According to GGA-PBEsol, In₅PAs₃Sb (space group Imm2) has an elastic Debye temperature of 233.5 K.

At the GGA-PBEsol level, NiCu3Al (space group R3m) shows an elastic Debye temperature of 410.2 K.

According to EAM (force field), Cu₃Co₃Pt₂ (space group C222) has an elastic Debye temperature of 299.1 K.

At the GGA-PBEsol level, VW2GeSi5 (space group Fmm2) shows an elastic Debye temperature of 607.0 K.

At the GGA-PBEsol level, AuRhO2 (space group P63/mmc) shows an elastic Debye temperature of 308.4 K.

According to PET-OMat-S (machine-learned potential), In₃Cd₃Pd₂ (space group Amm2) has an elastic Debye temperature of 162.5 K.

At the r²SCAN level, Al₃B₂P₅ (space group Imm2) shows an elastic Debye temperature of 692.7 K.

At the N12 level, Mg6STe5 (space group C2/m) shows an elastic Debye temperature of 312.1 K.

According to GGA-PBEsol, GaIn₂NSb₂ (space group P3m1) has an elastic Debye temperature of 212.8 K.

According to PET-OMAD-S (machine-learned potential), Al₆Ag₃CuSc₂ (space group P-6m2) has an elastic Debye temperature of 417.4 K.

According to SevenNet-l3i5 (machine-learned potential), Ni₉PtMn₂ (space group Cmmm) has an elastic Debye temperature of 388.7 K.

At the GGA-PBEsol level, AlCu₅Ni₂Pt₂ (space group C2) shows an elastic Debye temperature of 342.9 K.

At the SevenNet-0 (machine-learned potential) level, SnNiPt₃Pd₃ (space group Amm2) shows an elastic Debye temperature of 235.7 K.

At the PET-MAD-S 1.6 (machine-learned potential) level, ZnIn₂N (space group Cmcm) shows an elastic Debye temperature of 209.7 K.

According to PET-OMAD-S (machine-learned potential), SnGaRh₂Ta₈ (space group P422) has an elastic Debye temperature of 273.4 K.

At the r²SCAN level, Be₂Si₂AsP₃ (space group Pm) shows an elastic Debye temperature of 624.3 K.

At the MACE-MPA-0 (machine-learned potential) level, Li3PS3O (space group Cm) shows an elastic Debye temperature of 395.5 K.

At the MACE-MPA-0+D3(BJ) (machine-learned potential) level, HgMg₅O₆ (space group C2/m) shows an elastic Debye temperature of 579.9 K.

According to GGA-PBEsol, GaV₃C (space group Cmcm) has an elastic Debye temperature of 557.4 K.

At the PET-OMat-S (machine-learned potential) level, PtPd₃Co₈Ni₄ (space group P3m1) shows an elastic Debye temperature of 411.9 K.

According to GGA-PBEsol, CuNi₂Mo (space group P4/mmm) has an elastic Debye temperature of 444.7 K.

At the GGA-PBEsol level, PbMg₂S₃ (space group P-3m1) shows an elastic Debye temperature of 353.6 K.

At the GGA-PBEsol level, CaCd2SbBr3 (space group P4/mmm) shows an elastic Debye temperature of 198.8 K.

According to GGA-PBEsol, Zn₂MgRb₂Se₄ (space group C2/m) has an elastic Debye temperature of 218.0 K.

At the HSE level, CaPo (space group Fm-3m) shows an elastic Debye temperature of 195.5 K.

According to GGA-PBEsol, ZnPdLa₃ (space group C2/m) has an elastic Debye temperature of 155.7 K.

At the GGA-PBEsol level, Ga₂In₂PSb₃ (space group Amm2) shows an elastic Debye temperature of 231.0 K.

According to GGA-PBEsol, Cu₂Nb (space group P6/mmm) has an elastic Debye temperature of 440.9 K.

At the PET-OMat-S (machine-learned potential) level, Ga₄InPN₃Sb (space group Cm) shows an elastic Debye temperature of 345.0 K.

According to PET-MAD-S 1.6 (machine-learned potential), Zn₄Cd₂S₃Se₃ (space group Cm) has an elastic Debye temperature of 262.4 K.

According to PET-OMAD-S (machine-learned potential), Ga₆N₃PAs₂ (space group P31m) has an elastic Debye temperature of 367.8 K.

According to GGA-PBEsol, Zn₄Sr₂Ba (space group Immm) has an elastic Debye temperature of 161.6 K.